Simulation summary

According to revTPSS, KMo<sub>5</sub>Se<sub>2</sub>S<sub>8</sub> (P-1) has a cell volume per atom of 23.9 Å³/atom.